1. elpasolite Cs2I6NaY: DFT-HSE06 volume per atom 47 Å³ per atom
2. WPtMo2S8 in P-6m2: HSE06+D3(BJ) volume per atom 17 Å³ per atom
3. Janus SnSSe in P3m1, uniaxial strain ∥ [11-20]: +3%: r2SCAN+rVV10 total energy per atom referenced to zero strain 6.857 meV per atom, uniaxial normal stress (compression negative) 2.912 GPa
4. Cd$_5$S$_4$Te in R3m: PET-MAD-S 1.6 (machine-learned potential) (remark: without LO-TO splitting) top zone-centre optical mode 294 cm-1
5. NbMo4Si in Amm2, +1% uniaxial strain along [001]: r2SCAN+SOC volume per atom 15 Å³ per atom
6. Li$_2$MgBr$_4$ in Cmmm, under +1.5% shear between [100] and [001]: rVV10 total energy per atom referenced to zero strain 0.177 meV per atom, shear component of the stress tensor 0.161 GPa
7. YRuGa in P-6m2: PET-OMAD-S (machine-learned potential) lowest zone-center optical phonon frequency (negative if imaginary) 110.0 cm-1
8. MgZrP$_2$ in R-3m: PET-OMAD-S (machine-learned potential) C$_{44}$ 47.22 GPa, Poisson's ratio (Voigt–Reuss–Hill average) 0.284, isotropic aggregate V$_P$ 6.019 km s⁻¹, transverse sound velocity v$_t$ of the polycrystalline aggregate 3.308 km s⁻¹, θ$_D$ from elastic constants 414.6 K